DFT results

amorphous InGaO_x (In/Ga = 2/1), O vacancy (charge 0) by r²SCAN (remark: not checked against measurements; a learned potential made the glass; with the core hole its sign may differ; some sites may ionize in a larger cell; some sites aren't minima in HSE06; some sites include a lasting rearrangement of the glass) => initial-state ΔE_B(O 1s) (mean for the defect's O neighbors within 4 Å, referenced to the same atoms in the defect-free cell, averaged over 29 sites) 0.04 eV, minimum over 29 defect sites of the mean initial-state O 1s core-level binding-energy shift of O atoms within 4 Å of the defect, relative to the same atoms without the defect -0.21 eV, initial-state O 1s binding energy shift (averaged over O atoms within 4 Å of the defect, relative to the same atoms in the defect-free structure, maximum of 29 sites) 0.30 eV, 1σ of the initial-state O 1s ΔBE across 29 sites (mean over O within 4 Å of the defect, vs. the same atoms without the defect) 0.09 eV
amorphous Ga-Zn oxide (Ga:Zn = 2:1), O atom (bonded to 2 Ga and 1 Zn; 3.17 Å from the defect) at interstitial H (charge -1; as H on metal; nearest metals Ga at 1.6 Å, Zn at 1.9 Å, Ga at 3.0 Å, Ga at 3.3 Å and Ga at 3.6 Å) by r²SCAN (remark: not checked against measurements; a learned potential made the glass; usually not the lowest form at this charge; includes a lasting rearrangement of the glass; without the cell's charged background, about 0.2 eV higher per unit of positive charge; with the core hole its sign may differ) => O 1s binding energy shift without final-state effects, relative to the O average in the defect-free film 0.21 eV, initial-state contribution to the O 1s binding energy shift, referenced to the same atom with no defect present 0.10 eV
amorphous GaZnO_x (Ga/Zn = 5/1), O atom (bonded to 2 Ga and 1 Zn; 3.18 Å from the defect) at an O vacancy holding one H (charge -1; as H on metal; the missing O was bonded to 2 Ga and 1 Zn; nearest metals Ga at 1.4 Å, Ga at 1.8 Å, Zn at 2.8 Å, Ga at 3.2 Å and Ga at 3.3 Å) by r²SCAN (remark: not checked against measurements; a learned potential made the glass; metals trap two of the electrons; without the cell's charged background, about 0.2 eV higher per unit of positive charge; with the core hole its sign may differ) => O 1s binding energy shift without final-state effects, relative to the O average in the defect-free film -0.46 eV, initial-state contribution to the O 1s binding energy shift, referenced to the same atom with no defect present -0.01 eV
amorphous In-Ga-Zn oxide (In:Ga:Zn = 3:2:1), O atom (bonded to 2 In and 1 Ga; 3.79 Å from the defect) at an O vacancy holding one H (charge -1; as H on metal; the missing O was bonded to 1 In and 2 Ga; nearest metals Ga at 1.8 Å, In at 2.4 Å, Ga at 2.8 Å, In at 3.4 Å and Ga at 3.5 Å) by r²SCAN (remark: not checked against measurements; a learned potential made the glass; it may ionize in a larger cell; metals trap two of the electrons, and in HSE06 such forms are almost never as stable as charge +1; without the cell's charged background, about 0.2 eV higher per unit of positive charge; with the core hole its sign may differ) => O 1s binding energy shift without final-state effects, relative to the O average in the defect-free film 0.26 eV, initial-state contribution to the O 1s binding energy shift, referenced to the same atom with no defect present 0.20 eV
amorphous InZnO_x (In/Zn = 5/1), O atom (bonded to 4 In; 3.58 Å from the defect) at interstitial H (charge +1; as a hydroxyl; nearest metals Zn at 2.5 Å, Zn at 2.5 Å, In at 2.7 Å, In at 2.7 Å and In at 2.8 Å) by r²SCAN (remark: not checked against measurements; a learned potential made the glass; without the cell's charged background, about 0.2 eV higher per unit of positive charge; with the core hole its sign may differ) => O 1s binding energy shift without final-state effects, relative to the O average in the defect-free film 0.20 eV, initial-state contribution to the O 1s binding energy shift, referenced to the same atom with no defect present -0.09 eV
amorphous In-Ga-Zn-O (In:Ga:Zn = 3:1:1), O atom (bonded to 2 In and 2 Zn; 3.05 Å from the defect) at interstitial H (charge +1; as a hydroxyl; nearest metals In at 2.4 Å, Zn at 2.5 Å, Zn at 2.6 Å, In at 2.6 Å and In at 2.6 Å) by r²SCAN (remark: not checked against measurements; a learned potential made the glass; without the cell's charged background, about 0.2 eV higher per unit of positive charge; with the core hole its sign may differ) => O 1s binding energy shift without final-state effects, relative to the O average in the defect-free film 0.47 eV, initial-state contribution to the O 1s binding energy shift, referenced to the same atom with no defect present 0.02 eV
a-InGaZnO4, O atom (bonded to 1 In and 2 Ga; 3.79 Å from the defect) at an O vacancy holding one H (charge -1; as H on metal; the missing O was bonded to 2 Ga and 1 Zn; nearest metals Ga at 1.5 Å, Ga at 1.5 Å, Zn at 2.0 Å, Zn at 3.8 Å and In at 3.8 Å) by r²SCAN (remark: not checked against measurements; a learned potential made the glass; metals trap two of the electrons, and in HSE06 such forms are almost never as stable as charge +1; without the cell's charged background, about 0.2 eV higher per unit of positive charge; with the core hole its sign may differ) => O 1s binding energy shift without final-state effects, relative to the O average in the defect-free film 0.54 eV, initial-state contribution to the O 1s binding energy shift, referenced to the same atom with no defect present -0.01 eV
amorphous InZnO_x (In/Zn = 2/1), O atom (bonded to 4 In; 3.45 Å from the defect) at interstitial H (charge -1; as a hydroxyl; nearest metals In at 2.2 Å, In at 2.5 Å, Zn at 2.5 Å, In at 2.9 Å and Zn at 3.2 Å) by r²SCAN (remark: not checked against measurements; a learned potential made the glass; it may ionize in a larger cell; metals trap two of the electrons, and in HSE06 such forms are almost never as stable as charge +1; without the cell's charged background, about 0.2 eV higher per unit of positive charge; with the core hole its sign may differ) => O 1s binding energy shift without final-state effects, relative to the O average in the defect-free film -0.38 eV, initial-state contribution to the O 1s binding energy shift, referenced to the same atom with no defect present -0.01 eV
amorphous InGaO_x (In/Ga = 1/5), O atom (bonded to 3 Ga; 3.56 Å from the defect) at an O vacancy holding two H (charge +2; as one H on metal and a hydroxyl; the missing O was bonded to 1 In and 2 Ga; nearest metals Ga at 1.8 Å, Ga at 1.9 Å, In at 2.5 Å, Ga at 3.2 Å and Ga at 3.6 Å) by r²SCAN (remark: not checked against measurements; a learned potential made the glass; without the cell's charged background, about 0.2 eV higher per unit of positive charge; with the core hole its sign may differ) => O 1s binding energy shift without final-state effects, relative to the O average in the defect-free film 0.44 eV, initial-state contribution to the O 1s binding energy shift, referenced to the same atom with no defect present 0.17 eV
amorphous In-Ga-Zn oxide (In:Ga:Zn = 2:3:1), O atom (bonded to 1 In and 2 Ga; 3.19 Å from the defect) at interstitial H (charge +1; as a hydroxyl; nearest metals Ga at 2.5 Å, In at 2.6 Å, In at 2.8 Å, In at 2.8 Å and In at 3.1 Å) by r²SCAN (remark: not checked against measurements; a learned potential made the glass; without the cell's charged background, about 0.2 eV higher per unit of positive charge; with the core hole its sign may differ) => O 1s binding energy shift without final-state effects, relative to the O average in the defect-free film 0.31 eV, initial-state contribution to the O 1s binding energy shift, referenced to the same atom with no defect present 0.14 eV
amorphous InGaO_x (In/Ga = 1/2), O atom (bonded to 2 In and 1 Ga; 3.01 Å from the defect) at an O vacancy (charge +2; the missing O was bonded to 3 Ga; nearest metals Ga at 1.9 Å, Ga at 2.1 Å, Ga at 2.4 Å, Ga at 3.1 Å and In at 3.3 Å) by r²SCAN (remark: not checked against measurements; a learned potential made the glass; without the cell's charged background, about 0.2 eV higher per unit of positive charge; with the core hole its sign may differ) => O 1s binding energy shift without final-state effects, relative to the O average in the defect-free film -0.11 eV, initial-state contribution to the O 1s binding energy shift, referenced to the same atom with no defect present 0.09 eV
amorphous In-Ga-Zn-O (In:Ga:Zn = 2:1:2), O atom (of a hydroxyl; neighbours Zn at 1.96 Å (which has 4 O), Zn at 2.01 Å (4 O), In at 2.28 Å (6 O); H at 0.981 Å; 0.98 Å from the defect) at interstitial H (charge +1; as a hydroxyl; nearest metals Zn at 2.5 Å, Zn at 2.5 Å, Ga at 2.5 Å, In at 2.7 Å and In at 3.2 Å) by r²SCAN (remark: not checked against measurements; a learned potential made the glass; without the cell's charged background, about 0.2 eV higher per unit of positive charge; with the core hole its sign may differ) => O 1s binding energy shift without final-state effects, relative to the O average in the defect-free film 1.10 eV, initial-state contribution to the O 1s binding energy shift, referenced to the same atom with no defect present 1.84 eV